fluorite CoSi<sub>2</sub> Σ11 (113)[1-10] STGB containing Al substituted for Si, solute concentration per unit boundary area: 1.07 nm⁻²; r2SCAN meta-GGA; shortest Al–Co interatomic distance: 2.42 angstrom; shortest Al–Si interatomic distance: 2.55 angstrom; grain boundary expansion relative to the clean boundary, measured along the boundary normal: 0.01 angstrom